Calculated properties

Task: estimate the DFT (PBEsol) result for the band of the Si-O stretch of O bonded to Hf and Si (mixed with the Hf-O stretch of O bonded to Hf and Si; one mode per cell) at the reacting site after the step O-Hf(C5H5)(NMe2)2* → O-HfH(C5H5)(NMe2)* + MeN=CH2 (earlier: HfCp(NMe2)3 binds at O-H and loses NMe2 as HNMe2) on α-cristobalite SiO2(101) with 4.9 single silanols per nm² (1.6 nm² cell) (remark: not checked against measurements; the product may have lower forms).
Answer: IR intensity per cell with the field normal to the surface 380 km/mol